{"compound": "bixbyite indium oxide", "system": "Fe_In, 8a site at (0, 0, 0)", "method": "r2SCAN with HSE06 band edges", "unpaired electron count at charge +2": 3, "unpaired electron count at charge +1": 4, "unpaired electron count at charge 0": 5}